DFT results

Fe3Al in Fm-3m, Pd substituting for Al, 1 in 8 by v2-sregTM → density of states within about 0.4 eV of the Fermi level 0.899 states/eV per atom, spin polarisation near the Fermi level -43.07 %, net spin moment of the cell 51.46 μB, largest spin moment on one atom 2.368 μB
BaCoTe2O8(1 0 0) slab in C2/m, t_film = 8.4 Å by HISS → largest spin moment on one atom 1.885 μB
MoTe2, nanosheet by MS-B86bl → electron affinity 3.8 eV
Ca2RuIrO6 in C2/m by optB88-vdW → magnetic moment 0.1 μB per atom